Relaxed structures from a DFT study of the reaction Ru(PhEt)(chd)* → Ru(cyclo[CH2CHCHCHCHCH])(PhEt)* + H* on Ru(10-15) precovered with 5.9 NH per nm²

They can include metastable forms and reference structures, such as a clean host or a free molecule. Learned potentials proposed many of the starting structures, and made any amorphous part.

A slab (H10N10Ru100), relaxed in rev-vdW-DF2 with the first 50 atoms held:
120
Lattice="14.2115 0 0 -6.4626 11.9131 0 0 0 25" pbc="T T F"
Ru 7.378 0.919 6
Ru 6.086 3.301 6
Ru 4.793 5.684 6
Ru 3.501 8.067 6
Ru 2.208 10.449 6
Ru 0.273 0.148 6.134
Ru -1.02 2.53 6.134
Ru -2.312 4.913 6.134
Ru -3.605 7.296 6.134
Ru -4.897 9.678 6.134
Ru 4.793 1.058 6.803
Ru 3.501 3.441 6.803
Ru 2.208 5.824 6.803
Ru 0.916 8.206 6.803
Ru -0.377 10.589 6.803
Ru 11.899 0.287 6.937
Ru 10.607 2.67 6.937
Ru 9.314 5.053 6.937
Ru 8.022 7.435 6.937
Ru 6.729 9.818 6.937
Ru 2.208 1.198 7.607
Ru 0.916 3.581 7.607
Ru -0.377 5.963 7.607
Ru -1.669 8.346 7.607
Ru -2.962 10.729 7.607
Ru 9.314 0.427 7.741
Ru 8.022 2.81 7.741
Ru 6.729 5.192 7.741
Ru 5.437 7.575 7.741
Ru 4.144 9.957 7.741
Ru -0.377 1.338 8.411
Ru -1.669 3.72 8.411
Ru -2.962 6.103 8.411
Ru -4.254 8.485 8.411
Ru -5.547 10.868 8.411
Ru 6.729 0.567 8.544
Ru 5.437 2.949 8.544
Ru 4.144 5.332 8.544
Ru 2.852 7.714 8.544
Ru 1.559 10.097 8.544
Ru 11.25 1.477 9.214
Ru 9.957 3.86 9.214
Ru 8.665 6.242 9.214
Ru 7.372 8.625 9.214
Ru 6.08 11.008 9.214
Ru 4.144 0.706 9.348
Ru 2.852 3.089 9.348
Ru 1.559 5.471 9.348
Ru 0.267 7.854 9.348
Ru -1.026 10.237 9.348
Ru 8.689 1.628 10.039
Ru 7.379 4.008 10.011
Ru 6.102 6.385 10.047
Ru 4.788 8.775 10.004
Ru 3.501 11.137 10.004
Ru 0.284 3.217 10.127
Ru -1.021 5.619 10.102
Ru -2.305 7.994 10.113
Ru -3.611 10.386 10.122
Ru 1.541 0.838 10.156
Ru 6.072 1.761 10.783
Ru 4.793 4.125 10.803
Ru 3.483 6.52 10.785
Ru 2.194 8.903 10.787
Ru 0.908 11.277 10.784
Ru 13.184 0.984 10.93
Ru 11.873 3.359 10.924
Ru 10.622 5.765 10.943
Ru 9.288 8.118 10.931
Ru 8.023 10.514 10.931
Ru 3.485 1.838 11.563
Ru 2.164 4.287 11.629
Ru 0.857 6.641 11.614
Ru -0.414 9.033 11.627
Ru -1.712 11.383 11.605
Ru 10.583 1.172 11.832
Ru 9.33 3.474 11.832
Ru 8 5.918 11.84
Ru 6.744 8.228 11.845
Ru 5.467 10.671 11.867
Ru -0.445 4.477 12.311
Ru -1.634 6.831 12.32
Ru -2.95 9.142 12.32
Ru -4.139 11.586 12.381
Ru 7.905 1.161 12.485
Ru 1.023 2.144 12.487
Ru 6.623 3.551 12.63
Ru 5.29 5.965 12.565
Ru 3.991 8.355 12.56
Ru 2.663 10.72 12.599
Ru 11.356 4.613 13.104
Ru 10.074 7.013 13.107
Ru 5.42 1.39 13.239
Ru 12.589 2.247 13.177
N 8.259 4.469 13.203
Ru 1.552 8.544 13.235
N 5.646 9.184 13.22
Ru 8.759 9.315 13.195
Ru 0.249 10.937 13.235
N 4.3 11.639 13.2
Ru 7.535 11.801 13.211
Ru 2.867 6.242 13.273
N 10.594 2.683 13.427
Ru 4.156 3.789 13.399
N 8.034 7.409 13.424
N 2.135 3.49 13.563
N -5.033 11.02 14.095
N -0.013 1.646 14.152
H 8.587 4.652 14.162
H 5.939 9.332 14.195
H 4.578 11.814 14.174
H 10.086 2.384 14.272
H 1.59 3.996 14.284
H 7.502 7.144 14.264
N 5.725 2.999 14.383
N 4.381 5.586 14.39
H -4.588 11.223 14.998
H 0.374 1.881 15.075
H 6.042 3.209 15.336
H 4.702 5.746 15.351
